Crystal	Functional	Computed lower sheet's gap [eV]	Computed upper sheet's gap [eV]
1L-PtSe<sub>2</sub>/1L-GaTe	HSE06 with r²SCAN's spin-orbit shift	2.105	1.741